DFT results

CaTi$_{2}$O$_{4}$ [Cmcm] by r²SCAN+U, Reuss's bound at 300 K => B$_{Reuss}$ at 300 K at the r2SCAN+U level 168.5 GPa
nickel(II) oxalate (NiC$_{2}$O$_{4}$) [P2$_{1}$/c] by r²SCAN+U, Reuss's bound at 300 K => B$_{Reuss}$ at 300 K at the r2SCAN+U level 48.5 GPa
MgMn2(PO4)2 [P-1] by r²SCAN+U, Reuss's bound at 300 K => B$_{Reuss}$ at 300 K at the r2SCAN+U level 75.6 GPa
trirutile Cr$_{2}$MoO$_{6}$ by r²SCAN+U, Reuss's bound at 300 K => B$_{Reuss}$ at 300 K at the r2SCAN+U level 218.1 GPa